Calculated properties

r2SCAN+U gives Cu2ScCrO4 in P-3m1 a maximum phonon wavenumber of 759 1/cm, a mean phonon frequency of 355 1/cm, a Debye characteristic temperature from the first moment of the phonon spectrum of 682 K, a largest gap in the vibrational density of states (VDOS) of 39 1/cm, a zero-point vibrational energy (ZPVE) of 66.1 meV per atom and a specific heat at constant volume at 298 K of 0.529 J/(g K).
r2SCAN gives LiInSiO4 in Pnma a maximum phonon wavenumber of 1070 1/cm, a highest longitudinal-optic mode frequency at the Brillouin zone centre of 1070 1/cm, a mean phonon frequency of 431 1/cm, a Debye characteristic temperature from the first moment of the phonon spectrum of 827 K, a largest gap in the vibrational density of states (VDOS) of 160 1/cm and a zero-point vibrational energy (ZPVE) of 80.2 meV per atom.
r2SCAN+U predicts that Ag₄Ni₃Sb₂O₁₀ in C2/m has a maximum phonon wavenumber of 696 1/cm, a highest longitudinal-optic mode frequency at the Brillouin zone centre of 684 1/cm, a mean phonon frequency of 331 1/cm, a Debye characteristic temperature from the first moment of the phonon spectrum of 635 K, a largest gap in the vibrational density of states (VDOS) of 0 1/cm and a zero-point vibrational energy (ZPVE) of 61.6 meV per atom.
r2SCAN gives Th₂PON in P3m1 a maximum phonon wavenumber of 601 1/cm, a highest longitudinal-optic mode frequency at the Brillouin zone centre of 600 1/cm, a mean phonon frequency of 254 1/cm, a Debye characteristic temperature from the first moment of the phonon spectrum of 487 K, a largest gap in the vibrational density of states (VDOS) of 31 1/cm and a zero-point vibrational energy (ZPVE) of 47.2 meV per atom.
r2SCAN gives intermetallic CsTlPb in Cm a maximum phonon wavenumber of 110 1/cm, a mean phonon frequency of 52 1/cm, a Debye characteristic temperature from the first moment of the phonon spectrum of 99 K, a largest gap in the vibrational density of states (VDOS) of 11 1/cm, a zero-point vibrational energy (ZPVE) of 9.6 meV per atom and a specific heat at constant volume at 298 K of 0.137 J/(g K).
r2SCAN+rVV10 gives LaBiS3 in P21/m a maximum phonon wavenumber of 348 1/cm, a highest longitudinal-optic mode frequency at the Brillouin zone centre of 348 1/cm, a mean phonon frequency of 159 1/cm, a Debye characteristic temperature from the first moment of the phonon spectrum of 306 K, a largest gap in the vibrational density of states (VDOS) of 0 1/cm and a zero-point vibrational energy (ZPVE) of 29.7 meV per atom.
r2SCAN+rVV10 gives alpha-mercuric iodide in P4₂/nmc a maximum phonon wavenumber of 136 1/cm, a mean phonon frequency of 71 1/cm, a Debye characteristic temperature from the first moment of the phonon spectrum of 135 K, a largest gap in the vibrational density of states (VDOS) of 46 1/cm, a zero-point vibrational energy (ZPVE) of 13.1 meV per atom and a specific heat at constant volume at 298 K of 0.162 J/(g K). As measured, it has a Debye temperature of 94 K (tetragonal, 293 K, from elastic constants, Hill average from single-crystal constants, ultrasonic pulse).
r2SCAN gives Mg₄TiN₄ (magnesium titanium nitride) in P1̄ a maximum phonon wavenumber of 823 1/cm, a highest longitudinal-optic mode frequency at the Brillouin zone centre of 823 1/cm, a mean phonon frequency of 401 1/cm, a Debye characteristic temperature from the first moment of the phonon spectrum of 770 K, a largest gap in the vibrational density of states (VDOS) of 0 1/cm and a zero-point vibrational energy (ZPVE) of 74.7 meV per atom.
r2SCAN predicts that Ca₃Ga₂Sn₂SiO₁₂ in I4₁/acd has a maximum phonon wavenumber of 941 1/cm, a highest longitudinal-optic mode frequency at the Brillouin zone centre of 941 1/cm, a mean phonon frequency of 390 1/cm, a Debye characteristic temperature from the first moment of the phonon spectrum of 747 K, a largest gap in the vibrational density of states (VDOS) of 108 1/cm and a zero-point vibrational energy (ZPVE) of 72.5 meV per atom.
r2SCAN+U gives Sr₃ZnCoO₆ (strontium zinc cobalt oxide) in C2/c a maximum phonon wavenumber of 610 1/cm, a highest longitudinal-optic mode frequency at the Brillouin zone centre of 610 1/cm, a mean phonon frequency of 299 1/cm, a Debye characteristic temperature from the first moment of the phonon spectrum of 574 K, a largest gap in the vibrational density of states (VDOS) of 0 1/cm and a zero-point vibrational energy (ZPVE) of 55.6 meV per atom.
r2SCAN+rVV10 gives silver indium telluride (AgInTe₂) in I4̄2d a maximum phonon wavenumber of 179 1/cm, a highest longitudinal-optic mode frequency at the Brillouin zone centre of 179 1/cm, a mean phonon frequency of 103 1/cm, a Debye characteristic temperature from the first moment of the phonon spectrum of 197 K, a largest gap in the vibrational density of states (VDOS) of 21 1/cm and a zero-point vibrational energy (ZPVE) of 19.1 meV per atom. As measured, it has a Debye temperature of 156 K (chalcopyrite, calorimetric, 0 K value, low-temperature specific heat).
r2SCAN predicts that NiAl3 in Pnma has a maximum phonon wavenumber of 422 1/cm, a mean phonon frequency of 246 1/cm, a Debye characteristic temperature from the first moment of the phonon spectrum of 472 K, a largest gap in the vibrational density of states (VDOS) of 0 1/cm, a zero-point vibrational energy (ZPVE) of 45.7 meV per atom and a specific heat at constant volume at 298 K of 0.630 J/(g K).
r2SCAN predicts that ordered Cd₀.₅Zn₀.₅S in Pmc2₁ has a maximum phonon wavenumber of 333 1/cm, a highest longitudinal-optic mode frequency at the Brillouin zone centre of 333 1/cm, a mean phonon frequency of 192 1/cm, a Debye characteristic temperature from the first moment of the phonon spectrum of 367 K, a largest gap in the vibrational density of states (VDOS) of 68 1/cm and a zero-point vibrational energy (ZPVE) of 35.6 meV per atom.
r2SCAN predicts that ThCu₂P₂ (thorium copper phosphide) in P3̄m1 has a maximum phonon wavenumber of 339 1/cm, a mean phonon frequency of 183 1/cm, a Debye characteristic temperature from the first moment of the phonon spectrum of 350 K, a largest gap in the vibrational density of states (VDOS) of 91 1/cm, a zero-point vibrational energy (ZPVE) of 34.0 meV per atom and a specific heat at constant volume at 298 K of 0.274 J/(g K).
r2SCAN predicts that paulmooreite (Pb₂As₂O₅) has a maximum phonon wavenumber of 762 1/cm, a highest longitudinal-optic mode frequency at the Brillouin zone centre of 762 1/cm, a mean phonon frequency of 285 1/cm, a Debye characteristic temperature from the first moment of the phonon spectrum of 547 K, a largest gap in the vibrational density of states (VDOS) of 45 1/cm and a zero-point vibrational energy (ZPVE) of 53.0 meV per atom.
r2SCAN predicts that intermetallic PrPtAl in Pnma has a maximum phonon wavenumber of 273 1/cm, a mean phonon frequency of 143 1/cm, a Debye characteristic temperature from the first moment of the phonon spectrum of 275 K, a largest gap in the vibrational density of states (VDOS) of 88 1/cm, a zero-point vibrational energy (ZPVE) of 26.7 meV per atom and a specific heat at constant volume at 298 K of 0.196 J/(g K).
r2SCAN+rVV10 predicts that CsGdHgSe₃ (cesium gadolinium mercury selenide) in Cmcm has a maximum phonon wavenumber of 200 1/cm, a highest longitudinal-optic mode frequency at the Brillouin zone centre of 200 1/cm, a mean phonon frequency of 102 1/cm, a Debye characteristic temperature from the first moment of the phonon spectrum of 197 K, a largest gap in the vibrational density of states (VDOS) of 0 1/cm and a zero-point vibrational energy (ZPVE) of 19.1 meV per atom.
r2SCAN predicts that Ba₂Ta₁₅O₃₂ (barium tantalum oxide) in R3̄ (remark: may be too low, without LO-TO splitting) has a maximum phonon wavenumber of 886 1/cm.
r2SCAN gives TmRuSi (thulium ruthenium silicide) in Pnma a maximum phonon wavenumber of 365 1/cm, a mean phonon frequency of 188 1/cm, a Debye characteristic temperature from the first moment of the phonon spectrum of 360 K, a largest gap in the vibrational density of states (VDOS) of 67 1/cm, a zero-point vibrational energy (ZPVE) of 34.9 meV per atom and a specific heat at constant volume at 298 K of 0.231 J/(g K).
r2SCAN+rVV10 predicts that SrMgSe₂ (strontium magnesium selenide) in R3̄m has a maximum phonon wavenumber of 292 1/cm, a highest longitudinal-optic mode frequency at the Brillouin zone centre of 292 1/cm, a mean phonon frequency of 141 1/cm, a Debye characteristic temperature from the first moment of the phonon spectrum of 271 K, a largest gap in the vibrational density of states (VDOS) of 0 1/cm and a zero-point vibrational energy (ZPVE) of 26.3 meV per atom.
r2SCAN+rVV10 gives tin(II) iodide (SnI₂) in C2/m a maximum phonon wavenumber of 145 1/cm, a highest longitudinal-optic mode frequency at the Brillouin zone centre of 142 1/cm, a mean phonon frequency of 70 1/cm, a Debye characteristic temperature from the first moment of the phonon spectrum of 135 K, a largest gap in the vibrational density of states (VDOS) of 0 1/cm and a zero-point vibrational energy (ZPVE) of 13.1 meV per atom.
r2SCAN+rVV10 gives Gd₂GeCl₂ in P3̄m1 (remark: may be too low, without LO-TO splitting) a maximum phonon wavenumber of 229 1/cm.
r2SCAN gives potassium monofluorophosphate (K₂PO₃F) in Pnma a maximum phonon wavenumber of 1231 1/cm, a highest longitudinal-optic mode frequency at the Brillouin zone centre of 1231 1/cm, a mean phonon frequency of 368 1/cm, a Debye characteristic temperature from the first moment of the phonon spectrum of 705 K, a largest gap in the vibrational density of states (VDOS) of 272 1/cm and a zero-point vibrational energy (ZPVE) of 68.4 meV per atom.
r2SCAN predicts that ordered Cd₀.₂₅Zn₀.₇₅O in P3m1 has a maximum phonon wavenumber of 581 1/cm, a highest longitudinal-optic mode frequency at the Brillouin zone centre of 581 1/cm, a mean phonon frequency of 298 1/cm, a Debye characteristic temperature from the first moment of the phonon spectrum of 571 K, a largest gap in the vibrational density of states (VDOS) of 108 1/cm and a zero-point vibrational energy (ZPVE) of 55.4 meV per atom.